DFT results

Task: estimate the r2SCAN+rVV10 result for 5-atom Mn nucleus on a Mo(110) substrate (lowest-energy flat-lying configuration).
Answer: minimum Mn–Mn distance within the cluster 2.75 angstrom, d_min(Mo_surf) 2.56 angstrom, Bader net charge on the supported cluster (positive = electron-deficient) 0.76 e, net Hirshfeld spin moment of the cluster 4.5 Bohr magnetons and E_adh, frozen free-cluster reference (positive = bound) 13.47 eV

Q: What does PBEsol give for a 5-atom Mn cluster on the bare RuO2(110) surface (lowest-energy flat-lying configuration) (remark: the slab's magnetism may be an artefact)?
A: The minimum Mn–Mn distance within the cluster is 2.51 angstrom, the d_min(O_surf) is 1.79 angstrom, the Bader net charge on the supported cluster (positive = electron-deficient) is 4.64 e, the net Hirshfeld spin moment of the cluster is 4.8 Bohr magnetons and the E_adh, frozen free-cluster reference (positive = bound) is 15.93 eV.